First-principles data

MgTi3N (Pm-3m) | DFT-LDA | cell volume per atom: 14.0 Å³/atom
UAs (P6₃/mmc, no. 194), B4-type starting model | DFT (PBEsol) | net spin moment: 1.39 μB/atom